cubic BaTiO3 (Pm-3m) was studied in r²SCAN, where its density equals 6.077 g/cm³, its mean distance to the nearest neighbour equals 2.163 Å, its lattice constant a equals 3.994 Å and its mean distance from Ba to its 12 nearest neighbours equals 2.824 Å. Experiment gives it a density of 6.017 g/cm³ (cubic, above 393 K) and a = 4.01 Å (cubic perovskite, just above 120 C). stannite Ag$_{2}$CdSnSe$_{4}$ was studied in B3PW91, where its computed band gap equals 0.97 eV. Sr$_{2}$Pd$_{3}$In (R$\bar{3}$m) (fixed Ca$_{2}$Pd$_{3}$In cell) was studied in MS-B86bl, where its density of states within about 0.2 eV of the Fermi level equals 0.411 states/eV per atom. Within PET-OMAD-S (machine-learned potential), PdAgZn$_{2}$ (Fm$\bar{3}$m) is found to have a volume of 14.3 Å³/atom. Within MACE-MPA-0 (machine-learned potential), BaLaZr$_{2}$O$_{6}$ (P4/mmm) is found to have a volume of 14.9 Å³/atom. TiTaRu$_{2}$ (Cmcm) was studied in HSE, where its formation energy equals -0.75 eV/atom. ordered In$_{0.25}$Al$_{0.75}$P (P3m1) was studied in LDA, where its volume equals 21.2 Å³/atom. PtPd$_{2}$Cd (P4/mmm) was studied in r²SCAN+SOC, where its volume equals 15.9 Å³/atom. Li$_{2}$RbPSeS$_{3}$ (Cm) was studied in GGA-PBEsol, where its bulk modulus equals 29 GPa. In$_{3}$AlSb$_{3}$As (Cm) was studied in r²SCAN, where its lowest optical phonon at the zone centre (negative if imaginary) equals 48.65 cm⁻¹. B$_{2}$NP (Pmn2$_{1}$) (at a pressure of 9 GPa) was studied in HSE, where its computed smallest direct gap equals 1.597 eV. Within GGA-PBEsol, Cs$_{2}$AlH$_{5}$ (P4/mmm) is found to have a static dielectric constant of 8.9. YAgSe$_{2}$ (P3m1) was studied in PET-MAD-S 1.6+D3(BJ) (machine-learned potential), where its elastic constant C44 equals 5.30 GPa, its Poisson's ratio (Hill average) equals 0.394, its longitudinal speed of sound in a polycrystal equals 3.623 km/s, its transverse speed of sound in a polycrystal equals 1.516 km/s and its elastic Debye temperature equals 172.5 K. LuScB$_{2}$O$_{6}$ (R$\bar{3}$) ([0001] axis strained uniaxially by -0.5%) was studied in PET-OMat-S (machine-learned potential), where its lowest optical phonon at the zone centre (negative if imaginary) equals 137.0 cm⁻¹. Within PET-OMat-S (machine-learned potential), RuCu (P4mm) is found to have a shear modulus (Hill average) of 85.22 GPa, a Young's modulus (Hill average) of 222.5 GPa, an elastic constant C11 of 315.4 GPa, an elastic constant C12 of 125.4 GPa, an elastic constant C13 of 160.0 GPa and an elastic constant C33 of 213.8 GPa. Within GGA-PBEsol, Na$_{4}$Mg$_{2}$Zn$_{2}$Sb$_{3}$As (Fmm2) is found to have a formation energy of -0.30 eV/atom. Within GGA-PBEsol, CdZn$_{3}$Te$_{2}$S$_{2}$ (Amm2) is found to have a volume of 24.7 Å³/atom. Within SevenNet-0 (machine-learned potential), PdNiAuIn (Pmmm) (remark: doubtful: it relaxed to a cell whose proportions differ from the given one's by over 8%; without LO-TO splitting) is found to have a highest zone-center phonon of 182 cm-1. Within r²SCAN, PbWF$_{6}$ (P312) is found to have a density of 6.184 g/cm³, a mean distance to the nearest neighbour of 2.024 Å, a lattice constant a of 5.309 Å, a lattice constant c of 5.556 Å and a mean distance from the Pb site to its 6 nearest neighbours of 2.479 Å. Within MS1, TiNb2 (Cmmm) is found to have a density of states within about 0.2 eV of the Fermi level of 1.571 states/eV per atom. K2LuAlO4 (P2/m) was studied in GGA-PBEsol, where its electron effective mass equals 0.38 m_e. rock-salt MgSe was studied in N12-SX, where its computed band gap equals 2.74 eV. Experimentally, MgSe (zinc blende, F-43m) has a band gap of 4.05 eV (300 K). Ba$_{2}$AgO$_{2}$I (R$\bar{3}$m) was studied in GW (G₀W₀@r²SCAN), where its computed smallest direct gap equals 3.771 eV. PbCd$_{4}$Se$_{5}$ (Imm2) (shear strain of +3.6% between the [100] and [010] directions) was studied in GGA-PBEsol, where its energy relative to the unstrained cell equals 0.777 meV/atom and its shear stress equals 0.231 GPa. Within vdW-DF2, Ti$_{2}$SnC (R3m) is found to have a volume of 16.1 Å³/atom. Within rSCAN, RbAgF2 (R-3m) (remark: doubtful: it includes the strain energy of another functional's geometry) is found to have a formation energy of -1.93 eV/atom. ordered Hf$_{1.5}$Ti$_{0.5}$Pb (Fmm2) was studied in GGA-PBEsol, where its density of states within about 0.2 eV of the Fermi level equals 0.460 states/eV per atom. Rb$_{3}$AuSeS (R3c) (fixed K$_{3}$AuSeS cell) was studied in TPSSh, where its computed band gap equals 3.33 eV. Within HSE, HfTaNbCu (F$\bar{4}$3m) is found to have a lowest optical phonon at the zone centre (negative if imaginary) of 133.6 cm⁻¹. Rh$_{2}$Cu$_{3}$ (R$\bar{3}$m) (under biaxial strain of +1.5% in the (0001) plane, other dimensions fixed) was studied in GGA-PBEsol (remark: without LO-TO splitting), where its highest zone-center phonon equals 246 cm-1. Within GGA-PBEsol, ZrNiCuSi$_{2}$ (I$\bar{4}$m2) is found to have a density of states within about 0.2 eV of the Fermi level of 0.280 states/eV per atom, a shear modulus (Hill average) of 90.85 GPa, a Young's modulus (Hill average) of 232.2 GPa, an elastic constant C11 of 264.5 GPa, an elastic constant C12 of 111.4 GPa and an elastic constant C13 of 133.0 GPa. Ba2SrCaS4 (P2/m) was studied in PET-OMAD-S (machine-learned potential) (remark: without LO-TO splitting), where its highest zone-center phonon equals 250 cm-1.